Compound  Space group  System  Theory  Result
MnRh5  P4/mmm, No. 123  neutral Rh vacancy (site 2 of 3), cell size N_atoms = 48  r²SCAN  density of states within about 0.4 eV of the Fermi level 1.145 states/eV per atom; net spin moment of the cell 0.077 μB; largest spin moment on one atom 3.732 μB; spin polarisation near the Fermi level 2.31 %
ordered Sn0.5Ge0.5  R3m, No. 160  -  GGA-PBEsol  density of states within about 0.4 eV of the Fermi level 0.076 states/eV per atom
F6K2NaZn  I4/m, No. 87  -  vdW-DF-C09  density of states within about 0.4 eV of the Fermi level 0.727 states/eV per atom
Sc2TiGa9  P4/mmm  -  AM05  density of states within about 0.4 eV of the Fermi level 0.410 states/eV per atom
ReS2Se6W3  Pm, No. 6  -  EV93  density of states within about 0.4 eV of the Fermi level 0.207 states/eV per atom
IrNaO6Pb2  R3, No. 146  In substitutional on Pb (site 1 of 2), site fraction 1/6  r2SCAN+SOC  density of states within about 0.4 eV of the Fermi level 0.368 states/eV per atom
AgCa2Cu4Ga3  C222, No. 21  -  HSE  density of states within about 0.4 eV of the Fermi level 0.364 states/eV per atom
Au2GaInY4  C2/m, No. 12  -  GGA-PBEsol  density of states within about 0.4 eV of the Fermi level 0.809 states/eV per atom
WIr2In  P4/mmm  Al substituting for In, 1 in 8  r2SCAN+SOC  density of states within about 0.4 eV of the Fermi level 0.466 states/eV per atom
C2FSc4  R-3m, No. 166  -  r²SCAN  density of states within about 0.4 eV of the Fermi level 0.561 states/eV per atom
B2Fe5Si  Fmmm, No. 69  Ge substitutional on Si, site fraction 1/4  HSE  density of states within about 0.4 eV of the Fermi level 0.279 states/eV per atom; spin polarisation near the Fermi level -35.28 %; net spin moment of the cell 48.31 μB; largest spin moment on one atom 2.808 μB
Al3CuLa2Zn4  P-4m2, No. 115  neutral La antisite on the Zn site (site 3 of 3), cell size N_atoms = 30  HSE12  density of states within about 0.4 eV of the Fermi level 0.329 states/eV per atom